SrC₂N₂O₂ (C2/c, no. 15); DFT (PBEsol); density: 2.846 g/cm³; mean distance to the nearest neighbour: 1.401 Å; lattice constant a: 8.379 Å; lattice constant b: 5.957 Å; lattice constant c: 8.027 Å; β of the conventional cell: 90.87 °
LuNaAsCl, sheet; r²SCAN+D4 (remark: doubtful); ionization energy: 5.2 eV
PbGeSi4 (Imm2); PET-MAD-S 1.6 (machine-learned potential); lowest optical phonon at the zone centre (negative if imaginary): 65.84 cm⁻¹
Nb₅N₆ (P6₃/mcm, no. 193), -1% isotropic strain within the (10-10) plane; PET-MAD-S 1.6 (machine-learned potential); energy relative to the unstrained cell: 3.525 meV/atom; mean in-plane stress, positive in tension: -5.200 GPa
ScAl2N3 (P63mc), +1.12% shear strain between [1-100] and [11-20]; DFT (r2SCAN); lowest optical phonon at the zone centre (negative if imaginary): 73.95 cm⁻¹; mean electronic relative permittivity: 5.061; long-wavelength refractive index (mean over directions): 2.250
HfMoN₂ (P3m1, no. 156), -1.6% isotropic strain within the (0001) plane; MACE-MPA-0 (machine-learned potential); volume: 11 Å³ per atom
Co3O4 (Fd-3m), +0.75% uniaxial strain along [001]; DFT (PBE) (remark: doubtful); energy relative to the unstrained cell: 0.077 meV/atom; uniaxial stress, positive in tension: 0.657 GPa
L21 Co₂MnGa; DFT (r2SCAN); magnetic moment: 1.1 μB per atom; vs experimental value: saturation moment per atom = 1 μB (cubic Heusler)